Calculated properties

Compound  Symmetry  System  Functional  Remark  Substitutional energy [eV]
trigonal ZrHfCN  No. 156  tantalum substituting for hafnium (TaHf) (next to 6 C), 1 of 8 replaced  DFT (PBEsol)  -  0.2
tetragonal ordered Mg0.25Cd0.75Po  No. 121  indium substituting for magnesium (InMg), 1 of 4 replaced  r2SCAN meta-GGA  doubtful  1.2
hexagonal InGdO3  No. 185  lead substituting for indium (PbIn), 1 of 6 replaced  MACE-MPA-0 (machine-learned potential)  -  2.0
CsSrF3  Pm-3m  Ba substituting for Sr, 1 in 8  r2SCAN+D3(BJ)  -  0.8
Cd7SSe2Te4  Cm  In substituting for Cd (site 4 of 7), 1 in 14  DFT (PBEsol)  -  0.7
H3KO2  P21/c  Rb-for-K substitution, 1 in 8  optB88-vdW  doubtful: it includes the strain energy of another functional's geometry  0.1
In4Ga2AlP7  R3m  Hg substituting for In (site 3 of 4), 1 in 12  HSE06 hybrid DFT  -  1.8
Ga4Al3As7  Imm2  S substituting for As (site 4 of 7), 1 in 14  DFT (PBEsol)  -  0.3